{"compound": "Ir5 Nb4 Zn1", "space_group": "P4/mmm, tetragonal", "system": "(110) slab, 8.1 Å thick film", "method": "HSE06", "remark": "doubtful: it includes the strain energy of another functional's geometry", "surface energy σ [J/m2]": 2.83}
{"compound": "Fe1 Ni5", "space_group": "P4/mmm, tetragonal", "system": "(101) slab, 11.9 Å thick film", "method": "HSE06", "remark": "doubtful: it includes the strain energy of another functional's geometry", "surface energy σ [J/m2]": 1.56}
{"compound": "Ge1 Y1", "space_group": "Pnma, orthorhombic", "system": "(100) slab, 11.8 Å thick film", "method": "r2SCAN+rVV10", "remark": "doubtful: it includes the strain energy of another functional's geometry", "surface energy σ [J/m2]": 1.80}
{"compound": "PtAl4Ge", "space_group": "P4/mmm", "system": "(101) surface, 13.8 Å film", "method": "PET-MAD-S 1.6 (machine-learned potential)", "surface energy σ [J/m2]": 1.08}
{"compound": "Na2ThF6", "space_group": "P-31m", "system": "(11-20) surface, 8.4 Å film", "method": "HSE06", "surface energy σ [J/m2]": 0.55}
{"compound": "Ga2 La1 Y1", "space_group": "P4/mmm, tetragonal", "system": "(110) slab, 15.3 Å thick film", "method": "optPBE-vdW", "remark": "doubtful: it includes the strain energy of another functional's geometry", "surface energy σ [J/m2]": 1.01}
{"compound": "Rh1 Ru1 Ti1 Zn1", "space_group": "F4̄3m, cubic", "system": "(110) slab, 10.6 Å thick film", "method": "r2SCAN+SOC", "surface energy σ [J/m2]": 2.13}
{"compound": "C2 Hf1 S2 Sc3", "space_group": "P3m1, trigonal", "system": "(112̄0) slab, 5.1 Å thick film", "method": "r²SCAN", "surface energy σ [J/m2]": 2.12}
{"compound": "Ni2Se3", "space_group": "R-3c", "system": "(0001) surface, 13.0 Å film", "method": "vdW-DF3-opt1", "surface energy σ [J/m2]": 0.36}
{"compound": "As2 In1 K2 Li1", "space_group": "Cmce, orthorhombic", "system": "(110) slab, 9.9 Å thick film", "method": "HSE06", "surface energy σ [J/m2]": 0.46}
{"compound": "ordered Sn₀.₅Ge₀.₅Te", "space_group": "Cm, monoclinic", "system": "(010) slab, 10.7 Å thick film", "method": "HISS", "remark": "doubtful: it includes the strain energy of another functional's geometry", "surface energy σ [J/m2]": 0.26}
{"compound": "Co6 Ge6 V1", "space_group": "P6/mmm, hexagonal", "system": "(101̄1) slab, 11.2 Å thick film", "method": "r²SCAN", "remark": "doubtful: it includes the strain energy of another functional's geometry", "surface energy σ [J/m2]": 1.49}